DFT results

bare α-Al2O3(0001), surface O atom (bonded to 2 Al, and to Si of the adsorbate; 0.4 Å above the adsorbate-free surface's top heavy atom) beside reacted SiHMe3 (split into C2H7Si (on Al and O) and CH3 (on Al)), coverage 0.73 per nm² / r2SCAN on r2SCAN+rVV10 geometries (remark: other products may be lower) / ground-state Bader charge of O -1.67 e / final-state partial charge on O from Bader analysis, including the charge of the core hole -0.98 e
free-standing (100) film of 5 cation layers cut from body-centred tetragonal (P42/mnm) AlN, indices defined for lattice constants 5.3, 5.3, 3.1 Å, nothing adsorbed / r2SCAN+rVV10 (remark: not checked against measurements) / γ_surf (mean of both faces) 1.9 J m-2 / formation energy E_f with respect to bulk wurtzite (P63mc) 466.1 meV per cation / energy of the crystal that it was cut from relative to the bulk wurtzite (P63mc) phase 71.5 meV per cation / abs(E_vac(top face) − E_vac(bottom face)) 0.00 eV
process Si(CH3)(OSiH3)3 + HF → SiF(CH3)(OSiH3)2 + SiH3(OH) in the aqueous phase, purely implicit solvation in pure water, undissociated molecules at 1 M / LC-ωPBE-D3(BJ)/SMD//B3LYP-D4 (remark: checked against only a few measurements; the continuum hydrates HF too weakly) / ΔG_rxn at 25 °C -26.1 kJ mol⁻¹
the aqueous cleavage of the Si-O bond of Si(OH)3-OSiH3 (a cluster model of SiO2) by NH2OH (by its O), 3 further explicit waters, etchant at 1 mol/L, an alternative to the lowest path found, associative path / r2SCAN-D4/SMD//B3LYP-D4 (remark: this method missed its lab check) / Gibbs energy of activation at 25 °C taken as the largest increase from the reactants or any preceding minimum 78.9 kJ mol⁻¹
amorphous Si3N4 with 4.3 NH2 and 4.3 NH per nm², reaction C4H7O2* + H* → nPrCOOH at a full inhibitor layer of butanoic acid (bound by nPrCOOH + NH2* → C4H7O2* + NH3; 4.3 per nm²), 1.16 nm² cell / r2SCAN+rVV10 (remark: one patch of a glass that a learned potential made; the slab has a lower form) / q_Bader of the reacting Si atom at the transition state 3.21 e / q_Bader of the reacting N atom at the transition state -2.27 e / q_Bader of the reacting H atom at the transition state 0.66 e
aqueous [Pd(C2H8N2)(H2O)2]²⁺, square planar, singlet, ligand bound by 2 amine N; ligand, in any protonation state: ethylenediamine / ωB97M-V/SMD//B3LYP-D4 with no outer waters / Wiberg bond order of the Pd–N(amine) bond 0.48 / minimum Pd–water Wiberg bond order 0.24 / maximum Pd–OH₂ Wiberg bond index 0.25
SiH4* + F* → SiH3* + HF* on Mo(110) (7.1 F/nm² precoverage), supercell area of 1.12 nm² / rev-vdW-DF2 (remark: this method missed its lab check on clean surfaces' barriers; the layer rearranges into a higher form than its reference, and a lower one may exist; an adsorbed state may be short-lived; only an estimate, as no saddle converged) / transition-state energy relative to the separately adsorbed products 0.52 eV
gas-phase dissociation InF3(py)⁺ (in loosely held pieces) → InF3 + pyridine⁺, py: pyridine / ωB97M-V//ωB97X-D3(BJ) (remark: not checked against measurements) / fragmentation energy at 0 K 0.30 eV
ZnInGaO4 (indium gallium zinc oxide) (space group R3m, no. 160), Ta-for-Zn substitution, each chemical potential set to the energy per atom of the pure element / rev-vdW-DF2 with HSE06 band edges (remark: an unsure finite-size correction; not checked against measurements) / defect formation energy with EF halfway between the VBM and CBM -5.50 eV / thermodynamically stable charge state at EF = E_VBM + Eg/2 3 e
Ru(CO)3⁺ + F + 2e⁻ channel in electron ionization of gaseous RuF(CO)3 / CCSD(T)//ωB97X-D3(BJ) (remark: not checked against measurements) / thermochemical onset at 0 K 11.71 eV
gaseous TiCp(NMe2)3, name: (cyclopentadienyl)tris(dimethylamido)titanium / B2GP-PLYP-D3(BJ)//ωB97X-D3(BJ) (remark: not checked against measurements) / vertical ionization energy 6.94 eV / IP_ad 6.47 eV / adiabatic electron affinity (EA_a) 0.28 eV / E(neutral) − E(anion) at the anion's equilibrium geometry 0.64 eV
tin replacing molybdenum at a (112)[1-10] symmetrical tilt boundary in C11b MoSi2, with 4.89 solute atoms per square nanometre / PBEsol + Landauer transport (remark: the same calculation in r2SCAN missed its lab check on pure metals' clean boundaries; the solute changed the boundary's structure; may not be converged; sensitive to the cell, as the crystal has few channels) / solute-induced increase in specific grain boundary resistance 5.7 fΩ m² / area-normalized resistance 19.4 fΩ m² / R̄ 73.7 % / G/A (Landauer) 0.03794 ×10¹⁵ S/m²